Computed values

We ran LDA on intermetallic Au7Pt (Fm-3m) and found that its DOS within ~0.2 eV of EF is 0.323 states/eV per atom.
When intermetallic Sc4RhIn (P4/mmm) is calculated with GGA-PBEsol, the DOS within ~0.2 eV of EF is 1.126 states/eV per atom, the spin polarisation near the Fermi level is 17.51 %, the arithmetic mean of the Voigt and Reuss shear moduli is 26.13 GPa, the VRH-averaged elastic modulus E is 70.27 GPa, the c11 is 119.7 GPa and the c12 is 52.50 GPa.